Sr5GeP2 [C2/c] by r2SCAN → formation energy -1.03 eV/atom
AlMo3N5 [Cmc21] by r2SCAN → formation energy -0.76 eV/atom
Ni6NdCa [R3m] by r2SCAN → formation energy -0.19 eV/atom
chromium antimonate (CrSbO4) [P21212] by r²SCAN+U → formation energy -1.96 eV/atom
Co5AlSi2 [P4/mmm] by r2SCAN → formation energy -0.37 eV/atom
Ir3BSb [P21/m] by r²SCAN+rVV10 → formation energy -0.06 eV/atom
AlCaSbO4 [Pnma] by r2SCAN → formation energy -2.65 eV/atom
NaMgIrH6 [P-43m] by r2SCAN → formation energy -0.48 eV/atom
NbSi2N4 [P63/mmc] by r2SCAN → formation energy -1.15 eV/atom
Li3Te2 [P-3m1] by r2SCAN → formation energy -0.99 eV/atom
Rh2MnSi [Fm-3m] by r2SCAN → formation energy -0.74 eV/atom
ScLaC2 [P42/mmc] by r²SCAN+rVV10 → formation energy -0.24 eV/atom
TaSb7Se13 [R3m] by r²SCAN+rVV10 → formation energy -0.27 eV/atom
Fe2MgSr [Cmmm] by r2SCAN → formation energy 0.10 eV/atom
Ta3N2 [P31m] by r2SCAN → formation energy -1.11 eV/atom
Mn2V2C [P4/mmm] by r2SCAN → formation energy -0.29 eV/atom
ZrNiCu2 [Cmcm] by r2SCAN → formation energy -0.21 eV/atom
VMnMg2O4 [R-3m] by r²SCAN+U → formation energy -2.54 eV/atom
dichromium tritelluride (Cr2Te3) [P63/mmc] by r²SCAN+rVV10 → formation energy -0.42 eV/atom
MgNb2Se4 [Pnnm], no spin by r²SCAN+rVV10 → formation energy -1.16 eV/atom
Ba3Sb2P4 [P21] by r2SCAN → formation energy -0.92 eV/atom
RuSn2Se6 [I4/mmm] by r²SCAN+rVV10 → formation energy -0.17 eV/atom
IrBi2O5 [Pm] by r²SCAN+rVV10 → formation energy -1.18 eV/atom
MoYO3 [Pnma] by HSE06 → formation energy -2.68 eV/atom
MoSr3Te5 [P63/mcm] by r2SCAN → formation energy -1.28 eV/atom
FeNaSe2 [R3] by r²SCAN+rVV10 → formation energy -0.65 eV/atom
TiWSi [Fmmm] by r2SCAN → formation energy -0.51 eV/atom
Tc5V5O24 [P21212] by HSE06 → formation energy -1.95 eV/atom
TaB6 [P-3m1] by r2SCAN → formation energy -0.18 eV/atom
TaMnBaO5 [P-1] by r²SCAN+U → formation energy -2.96 eV/atom
AuCo2Ti6C6 [Cmme] by r2SCAN → formation energy -0.71 eV/atom
Be4Te3Se [P-4m2] by r2SCAN → formation energy -0.56 eV/atom